[HSE06 ΔSCF on r2SCAN+rVV10 geometries] Si(100)-(2×1):H with H–Si–Si–H dimers, surface Si atom (bonded to 3 Si, and to Hf of the adsorbate; level with the adsorbate-free surface's top heavy atom) beside the adsorbed product of the step Si-H* + HfBr4 → Si-HfBr3* + HBr, coverage 0.85 per nm² (remark: its lab check passed, but had no case like this; the product may have lower forms): Si 2p3/2 core ionization energy (relative to the vacuum level of the surface with no adsorbate, calibrated using one experimental peak) = 103.73 eV, silicon 2p3/2 core-electron binding energy shift (ΔCEBE) from the same level in the substrate = -0.18 eV